{"compound": "Al4Ir3", "space_group": "R-3m", "method": "r2SCAN", "E_f [eV per atom]": -0.92}
{"compound": "Sn2Sb2Te4S", "space_group": "P-3m1", "method": "r2SCAN+rVV10", "E_f [eV per atom]": -0.22}
{"compound": "FeMg4O5", "space_group": "C2/m", "method": "r2SCAN+U+rVV10", "E_f [eV per atom]": -2.73}
{"compound": "KCuMg28Al2O32", "space_group": "Cmmm", "system": "no spin", "method": "r2SCANh", "E_f [eV per atom]": -2.85}
{"compound": "BiSbS3", "space_group": "Pnma", "method": "HSE06+D3", "E_f [eV per atom]": -0.37}
{"compound": "Sm2ZrS5", "space_group": "Pnma", "method": "r2SCAN+rVV10", "E_f [eV per atom]": -2.25}
{"compound": "AuNi2La2", "space_group": "Cmmm", "method": "r2SCAN", "E_f [eV per atom]": -0.52}
{"compound": "LaNd2Ir", "space_group": "Pnma", "method": "r2SCAN+rVV10", "E_f [eV per atom]": -0.49}